According to r²SCAN+U, NiP4O12 (C2/c) has an average electron effective mass of 15.00 m_e.